Calculated properties

1L-NbOBr₂ in the NbOI₂-type phase, at +2% strain along the halogen-bridged axis with the other axis held, in a form with no polar shift, on the polar form's lattice by PBEsol (remark: not checked against measurements) => relative energy (polar phase set to zero) 17.79 meV per 8-atom cell
Al₂Cu in I4/mcm, #140, yttrium diffusing by the vacancy mechanism, substituting for Al, as a complex with a vacant Al site by optB86b-vdW on r2SCAN geometries (remark: not checked against measurements; an upper bound; activation energies built on it missed their lab check) => migration barrier within the (110) plane 2.00 eV, upper bound on the barrier to 3D long-range migration, Em 2.39 eV, highest transition-state energy among the impurity hops, referenced to the ground-state impurity–vacancy complex 1.72 eV
the aqueous cleavage of the Si-O bond of Si(OH)3-OSO2OH (a cluster model of SiO2 in sulfuric acid) by HO2⁻ (keeping its O-O bond), 3 further explicit waters, etchant at 1 mol/L, associative path by LC-ωPBE-D3(BJ)/SMD//B3LYP-D4 (remark: this method missed its lab check) => ΔG of the product complex vs. separated reactants (25 °C) -117.9 kJ/mol
ordered AlSb₀.₅As₀.₅ in P4̄m2, #115, potassium incorporated on the aluminum sublattice, ordered alloy by r2SCAN+rVV10 => K–As nearest-neighbour bond length for charge -2 2.91 Å, displacement of K from the lattice site in charge state -2 1.01 Å
In-Ga-Zn oxide (amorphous, 1:4:1 metal atomic ratio), O atom (bonded to 1 In and 3 Ga; 3.05 Å from the defect) at interstitial H (charge -1; as a hydroxyl; nearest metals Ga at 2.4 Å, Ga at 2.6 Å, Zn at 2.7 Å, Ga at 2.8 Å and In at 3.0 Å) by LAK on r2SCAN geometries (remark: such values missed their lab check; a learned potential made the glass; it may ionize in a larger cell; metals trap two of the electrons, and in HSE06 such forms are almost never as stable as charge +1) => oxygen-17 quadrupolar coupling C_Q 2.75 MHz
clean (110) surface of molybdenum, band of the Mo-N stretch of NH2 bonded to Mo and N (mixed with the skeletal bend at NH bonded to two Mo and N; antisymmetric Mo-N stretch of NH bonded to two Mo and N; one mode per cell) at the reacting site after the step N2H4 → NHNH2* + H* (N2H4 dissociates at a bond to H), A_cell = 1.1 nm² by rev-vdW-DF2 (remark: the product may have lower forms) => avg. bond length (stretching bonds) 2.276 Å
amorphous In-Ga-Zn oxide (In:Ga:Zn = 3:2:1), O atom (bonded to 2 In and 1 Ga; 3.06 Å from the defect) at an O vacancy (charge 0; the missing O was bonded to 4 In; nearest metals In at 1.7 Å, In at 2.1 Å, In at 2.1 Å, In at 2.3 Å and Ga at 3.3 Å) by r2SCAN (remark: not checked against measurements; a learned potential made the glass; with the core hole its sign may differ) => initial-state ΔBE(O 1s) vs. the O mean in the defect-free film -0.49 eV, O 1s binding energy shift in the initial-state approximation, relative to the same atom without the defect 0.06 eV
amorphous Ga-Zn oxide (Ga:Zn = 2:1), Ga atom (with a share of the trapped electrons; neighbours O at 1.95, 1.97 and 2.03 Å; nearest metal Zn at 2.41 Å; 1.56 Å from the defect) at an O vacancy (charge 0; the missing O was bonded to 2 Ga and 1 Zn; nearest metals Zn at 1.3 Å, Ga at 1.6 Å, Ga at 2.8 Å, Ga at 3.2 Å and Ga at 3.5 Å) by r2SCAN (remark: a learned potential made the glass; includes a lasting rearrangement of the glass) => Δns in the atomic sphere relative to the same atom without the defect 0.17
sphalerite-type ZnS(110) with a 2:1 mix of molecular and dissociated (SH + H) H₂S, totaling one molecule per surface Zn, band of the S-H stretch of weakly hydrogen-bonded SH2 bonded to Zn (the 3rd highest in wavenumber of 4 such; one mode per cell), A_cell = 1.2 nm² by r2SCAN+rVV10 (remark: not checked against measurements) => per-cell infrared absorption intensity for light polarized normal to the surface 27 km/mol
a free-standing (0001) film of 6 cation layers cut from wurtzite (P63mc) GaN, 2×2 cell, with 1 × (F⁻ added on the positive face and H⁺ added on the negative face) per 35 Å² cell by r2SCAN+rVV10 (remark: not checked against measurements; the relaxation didn't fully converge; without spin, though a triplet is lower in r2SCAN+rVV10; it may have no barrier to the lower form; only metastable) => mean bond length in cation plane 1 from the P+ surface 1.918 Å, mean bond length in cation plane 2 from the P+ surface 1.945 Å, mean bond length in cation plane 3 from the P+ surface 1.942 Å, mean bond length in cation plane 4 from the P+ surface 1.942 Å, mean bond length in cation plane 5 from the P+ surface 1.938 Å, mean bond length in cation plane 6 from the P+ surface 1.911 Å
HCO on CO-precovered Ir(211) (9.1 CO/nm²), lateral cell area: 1.09 nm² by rev-vdW-DF2 (remark: this method missed its lab check on clean surfaces) => E_f [CH₄(g)/H₂O(g)/H₂(g) reference] 1.52 eV, weakening of adsorption relative to the clean surface (positive if weaker) 0.87 eV
clean (0001) surface of cobalt, band of the symmetric Co-Cl stretch of Cl bonded to three Co (mixed with the motion of the slab's own bonds; one mode per cell) at the reacting site after the step MoO2Cl2 → MoO2Cl* + Cl*, A_cell = 0.8 nm² by PBEsol (remark: not checked against measurements; the product may have lower forms) => per-cell infrared absorption intensity for light polarized normal to the surface 0.6 km/mol
indium gallium oxide (amorphous, 3 In per 1 Ga), In atom (with a share of the trapped electrons; neighbours O at 2.08, 2.18 and 2.24 Å; nearest metal In at 2.97 Å; 1.56 Å from the defect) at an O vacancy (charge 0; the missing O was bonded to 3 In; nearest metals In at 1.6 Å, In at 2.2 Å, In at 2.6 Å, In at 2.8 Å and Ga at 3.0 Å) by LAK on r2SCAN geometries (remark: such values missed their lab check, which had only other elements; a learned potential made the glass) => nuclear quadrupole interaction constant C_Q(¹¹⁵In) -303 MHz, asymmetry parameter of the nuclear quadrupole interaction 0.39
TS of the protolysis BCl₂OH(g) + H₂O(g) → BCl(OH)₂(g) + HCl(g), on the singlet surface by ωB97X-D3(BJ) => imaginary frequency magnitude 853 cm-1, sum of Hirshfeld charges on the atoms of the first reactant -0.21 e
uncovered (110) surface of SnO₂ with the rutile structure, ordered monolayer of the carboxylic acid C5H10O2 (R-COOH → RCOO* + H*, R = butyl, H* on a surface anion), 3.11 molecules per square nanometre, with 2 in the computational cell by rev-vdW-DF2 (remark: sensitive to the slab's thickness) => total number of gauche linkages in the tails 0 per cell, avg. no. of bonds to substrate 1.5 per molecule, avg. bond length, adsorbate O to substrate Sn 2.17 Å
InP, complex of cadmium incorporated on the indium sublattice and carbon incorporated on the phosphorus sublattice, charge -1, spin 1/2, about C3v symmetry, nucleus: In with 4 P at 2.56 to 2.57 Å, 6.24 Å from the atom with the most spin, mean of 3 alike by HSE06 => Voronoi spin population of the atom 0.004 electrons, integrated p spin density inside the atomic PAW sphere 0.004 electrons, integrated d spin density inside the atomic PAW sphere 0.001 electrons
Ni₂Si in Pnma, #62, Cl at a vacancy trap on the Si sublattice by r2SCAN (remark: not checked against measurements; the small cell strains the interstitial, raising its energy) => base-10 logarithm of the number of vacancies per host atom needed to bind half of the chlorine atoms at 100 °C -59.6, base-10 logarithm of the number of vacancies per host atom needed to bind half of the chlorine atoms at 400 °C -33.4, base-10 logarithm of the number of vacancies per host atom needed to bind half of the chlorine atoms at 800 °C -21.3
added oxygen atom in amorphous Ni₆₀Nb₄₀, one periodic cell, energetically preferred site, d(Nb) = 2.14, 2.18, 2.25, 2.26, 2.26, 2.72 Å by r2SCAN (remark: a most stable site has a host atom moved to another place, and a lower one may have been missed; a learned potential made the glass) => O Bader charge -1.32 e, approximate V̄_O per atom 1.2 Å3, largest shift in a host atom's position (one nickel atom) 4.43 Å
SiH₂(CH₃)₂* dissociation to SiH(CH₃)₂* + H* at the (111) surface of platinum by r2SCAN+rVV10//rev-vdW-DF2 (remark: the same calculation in rev-vdW-DF2 missed its lab check; it probably has a faster way to split; no saddle was found on the path; a reactant or product has no intact minimum) => barrier along the proposed path, relative to the gas-phase reactant -0.50 eV
hydroxylated monoclinic ZrO₂(1̄11) surface (4.5 bridging OH/nm²), surface O atom (bonded to 2 H and Zr; donating an H bond to I; 1.0 Å above the adsorbate-free surface's top heavy atom) beside reacted HI (split into I (on Zr) and H (on O)), surface coverage 0.75 nm⁻² by r2SCAN+rVV10 (remark: other products may be lower) => smallest bonded O–H distance 0.97 Å, longest O–H bond 0.98 Å, length of the O–Zr bond 2.32 Å, H···I distance of the donated hydrogen bond 2.50 Å
extra O atom at an interstitial site near the amorphous HfO₂/amorphous InGa₃Zn₂O₈ interface, 6.3 Å into the amorphous InGa3Zn2O8 from interface 1, bonded to 1 Ga + 1 O at charge +1, bonded to 1 Ga + 1 In + 2 Zn at charge -2, Fermi level at the VBM of amorphous InGa3Zn2O8, against O2 molecules by HISS (remark: one site in one model; includes a wider rearrangement of the stack; the defect moves or rebonds away from this site; not converged with the cell's size; its depth differs with its charge; not checked against measurements) => defect formation energy in charge state -1 4.21 eV
Al₂MgO₄ in Fd3̄m, #227, spinel, uniaxial-stress tension along [110] by RPBE (remark: the same calculation in r2SCAN missed its lab check; in r2SCAN an instability sets in before the peak) => tensile σ_ideal (first true-stress peak) 26.2 GPa
homogeneous gas-phase protolytic reaction between In(NH₂)₂F and NH₃ producing In(NH₂)₃ and HF by ωB97X-D3(BJ) => In–N internuclear separation for the new bond in the first-listed product 2.02 Å, MBO of the newly formed In–N bond in product 1 1.04, Hirshfeld atomic charge of indium in product 1 0.70 e, newly formed H–F bond distance in product 2 0.93 Å, Mayer bond index for the H-F bond formed in the second product 0.97
wurtzite AlN in P63mc, interstitial N, net spin 1 μB at charge 0 and 0 μB at charge -1 by HISS (remark: this method missed its lab check) => acceptor ionization energy (0/-1) 3.21 eV, charge-state transition level (0/-1) under the CBM 3.40 eV